Calculated properties

Formula & Space group & System & Functional & Remark & Result & experimental value \\
\hline
SnGeC14 & P-4m2 & +0.5% biaxial strain in the (001) plane & DFT (LDA) & - & V/N 7.3 Å³/atom & - \\
TaWS4 & - & sheet, +1.5% uniaxial strain along a shortest lattice vector & CHGNet 0.3.0 (machine-learned potential) & - & strain-induced change in total energy 1.409 meV per atom; 2D uniaxial stress σ (positive in tension) 0.928 N/m & - \\
NaNbSe$_2$ & P6$_3$/mmc, #194 & - & DFT-PBEsol & - & m$_h$* (harmonic average over directions) 0.761 m0 & - \\
2H-silver gallium oxide & P6$_3$/mmc, #194 & - & revPBE+D3(BJ) & doubtful: it includes the strain energy of another functional's geometry & energy per atom referenced to the I$\bar{4}$2d structure -110.5 meV per atom & - \\
tetragonal BaTiO3 & P4mm & - & DFT (LDA) & - & ε$_∞$ (isotropic average) 6.491; static refractive index n(0) averaged over directions 2.548 & electronic permittivity = 5.4, refractive index = 2.365 (at 546 nm) \\
Eu5Zn5In & P-6m2 & - & PBE+U & - & V/N 27.4 Å³/atom & - \\
NaSr$_2$TaS$_6$ & Fm$\bar{3}$m, #225 & - & DFT-PBEsol & - & formation energy from the elements -1.10 eV per atom & - \\
divanadium pentasulfide & P2/m, #10 & under 1.5 GPa & DFT (LDA) & - & net magnetization 0.11 μB per atom & - \\